DFT results

With DFT (PBEsol), we obtain for vacancy-compensated Mg-doped Hf₀.₇₅Zr₀.₂₅O₂ in the antipolar Pbca structure, 6.25% Mg on cation sites, 3.12% V_O on O sites (stress-free, one quasi-random Hf23Zr7Mg2O62 cell) (remark: not checked against measurements) an E − E_Pca2_1 of -13.8 meV per formula unit.
Calculations on As on Si's site next to Zn on Si's site in diamond cubic Si (Fd-3m) (net spin 1 μB at charge 0 and 0 μB at charge -1) with HISS (remark: from an extrapolated curve; such barriers missed their lab check, and real ones can be far lower) yield a classical electron capture barrier at charge 0 from the configuration coordinate diagram of 0.62 eV and a classical thermal barrier for hole capture from the 1D configuration-coordinate model, starting charge state -1 of 0.21 eV.
With PBEsol ΔSCF on r2SCAN geometries, we obtain for N on O's site next to Si on La's site in hexagonal La2O3 (P-3m1) (charge 0, on the O site with 4 La at 2.37 to 2.45 Å, atom: Si with 3 O at 1.68 to 1.71 Å, 1 N at 1.71 Å and 1 La at 3.19 Å, part of the defect) (remark: such values missed their lab check; the frozen core may make Si's shifts 10 to 20% too large) a Si 2p core-level binding energy shift relative to substitutional Si on the La site in charge state +1 of -0.67 eV.
With RPBE ΔSCF on r2SCAN+rVV10 geometries, we obtain for a Cl atom (bonded to 3 Co of the surface) of the adsorbed product of the step BCl3 → BCl2* + Cl* on bare Co(0001) slab (coverage 1.19 per nm²) (remark: its lab check passed, but had no case like this; the product may have lower forms) an EB(Cl 2p3/2) (EF = 0, calibrated to one experimental line) of 198.75 eV.
With r2SCAN on HSE06 geometries, we obtain for Ga at a substitutional site in diamond (carbon) (charge +1, spin 1, about C3v symmetry, nucleus: C with 3 C at 1.51 Å and 1 Ga at 1.76 Å, 2.95 Å from the atom with the most spin) (remark: probably depends on the cell's size; in a test radical the isotropic part was over 25% off the all-electron value) an isotropic HFCC for ¹³C of -2.67 MHz and a b(¹³C) (where A∥ = a + 2b) of -0.69 MHz.
Calculations on the reaction BCl3 → BCl2* + Cl* (dissociative adsorption) on fully dehydroxylated α-quartz SiO₂(0001) surface terminated by siloxane bridges (1.44 nm² cell) with rev-vdW-DF2//r2SCAN+rVV10 (remark: r2SCAN+rVV10 missed its lab check on barriers; another bond may react more easily; may be largely strain) yield a reverse activation barrier Ea,r of 0.40 eV.
Calculations on Si-site Al neighboring Si-site Al in disilicon dinitride oxide (Si₂N₂O) (Cmc2₁) (charge 0, C1 symmetry, local vibrational mode: the 2nd highest of 2, mainly a stretch of N-Al, in a phonon gap) with PBEsol at r2SCAN's lattice (remark: its lab check passed, but had no case like this; may lie within the host's longitudinal optical band) yield a harmonic wavenumber of 815 cm^-1.
With hybrid DFT (HSE06), we obtain for Mg-site Rh in ordered Mg₀.₁₂₅Zn₀.₈₇₅Se (F4̄3m) (an ordered alloy) a ZPL (h⁺ capture at q = -1) of 2.11 eV, a relaxation energy for hole capture in charge state -1 of 0.29 eV, a mean phonon energy ħω for hole capture at q = -1 of 20 meV, a lower bound on the HR factor for hole capture at charge -1 of 14.8, a classical energy barrier for hole capture by multiphonon emission at charge -1 of 2.86 eV and a vertical emission energy for radiative hole capture by the -1 state of 1.82 eV.